GW (G0W0 from r2SCAN) gives Pr3SbO7 (Cmcm) (remark: 4f levels left out) a theoretical bandgap of 5.06 eV.